DFT results

| Crystal | Space group | System | Theory | Remark | Result |
|---|---|---|---|---|---|
| AuSrP | Cmc2_1 | - | DFT-PBEsol | - | formation energy from the elements -0.83 eV atom⁻¹ |
| InPtY2 | P4/mmm | (110) surface, slab thickness = 12.5 Å | HISS | doubtful: it includes the strain energy of another functional's geometry | specific surface energy 1.01 J m⁻² |
| NiPdFe2 | I4/mmm | (100) surface, slab thickness = 3.6 Å | MACE-MPA-0 (machine-learned potential) | - | specific surface energy 1.73 J m⁻² |
| In2Sc3Mg | - | slab cut parallel to the (10-10) plane, around 9 Å thick, {211} surface in the parent cubic setting, substitutional Ga on the outermost In sites | DFT-HSE06 | - | near-Fermi-level density of states (DOS, window half-width ≈ 0.2 eV) 0.682 states/eV per atom |
| Ga4In4SSe7 | Cm | neutral vacant indium site (site 2 of 4), supercell of 48 atoms | HISS | doubtful | net spin magnetic moment per cell 1 μ_B |
| SrPb2Te3 | P-3m1 | (10-10) surface, 11.9 Å film | DFT-PBEsol | - | ionization potential (IP) 4.69 eV |
| O1-NiO2 | P-3m1 | substitutional tellurium on the nickel site, substituted fraction x = 1/9 | r2SCAN+D3(BJ) | - | net spin magnetic moment per cell 2 μ_B; largest local spin magnetic moment μ_spin 0.346 μ_B |
| NbHfO4 | P-42_1m | substitutional nitrogen on the oxygen site (next to 2 Hf and 1 Nb), substituted fraction x = 1/16 | DFT-HSE06 | doubtful: the cell isn't fully relaxed | near-Fermi-level density of states (DOS, window half-width ≈ 0.4 eV) 0.265 states/eV per atom |
| Zn2ZrY | Fm-3m | (110) surface, slab thickness = 9.6 Å | DFT-PBEsol | - | specific surface energy 1.40 J m⁻² |
| InTi3N2 | P6_3/mmc | neutral titanium interstitial, vs. pure elements, 48 atoms/cell | r2SCAN+D3(BJ) | - | formation energy 6.42 eV |
| Ta7Se12 | C2/m | 2D form, 1 layer thick | rVV10 | - | work function 5.43 eV |
| Ni3La2P4 | P-4m2 | neutral vacant nickel site (site 2 of 3), supercell of 36 atoms | r2SCAN+rVV10 | - | near-Fermi-level density of states (DOS, window half-width ≈ 0.4 eV) 0.400 states/eV per atom |
| Zn3CdS2Se2 | Cm | - | Stillinger-Weber (force field) | - | cell volume per atom 22.6 Å3/atom |
| Al2Ga4Te3S3 | Cm | - | HSE06+D3 | - | computed bandgap energy 2.35 eV |
| W3Nb | Immm | - | DFT-HSE06 | - | cell volume per atom 16.2 Å3/atom |
| PdMg2Sr | Cmcm | neutral hydrogen interstitial, vs. pure elements, 32 atoms/cell | DFT-r2SCAN | - | formation energy -0.47 eV |
| Ni5Mn | Cmmm | (010) surface, slab thickness = 15.7 Å | DFT (LDA) | doubtful: it includes the strain energy of another functional's geometry | specific surface energy 3.05 J m⁻² |
| GaCu3La2Ge4 | P-4m2 | substitutional lead on the germanium site (site 1 of 3), substituted fraction x = 1/16 | SOGGA | doubtful: it includes the strain energy of another functional's geometry | substitution energy E_sub 1.17 eV |
| Al2GaAg3 | Pmmn | neutral hydrogen interstitial, vs. pure elements, 24 atoms/cell | DFT (LDA) | doubtful: it includes the strain energy of another functional's geometry | formation energy 0.46 eV |
| FeRuLaSi2 | I-4m2 | - | MGGAC | - | near-Fermi-level density of states (DOS, window half-width ≈ 0.2 eV) 0.517 states/eV per atom |
| TiCoNi2Al2 | Cmmm | (010) surface, 18.6 Å film | DFT-PBEsol | - | specific surface energy 1.59 J m⁻² |
| Ag6YMg | C2/m | substitutional lead on the silver site (next to 8 Ag, 3 Mg and 1 Y), 8.33% Pb substitution | DFT-HSE06 | - | near-Fermi-level density of states (DOS, window half-width ≈ 0.4 eV) 0.281 states/eV per atom |
| RhFeS4 | P2_1/c | (010) surface, slab thickness = 11.0 Å | DFT-HSE06 | doubtful: this k-mesh is coarse for a metal | E_vac − E_CBM 4.53 eV |
| Pb3Mg2S3Se2 | R3m | (11-20) surface, slab thickness = 6.0 Å | HISS+SOC | - | E_vac − E_CBM 4.51 eV |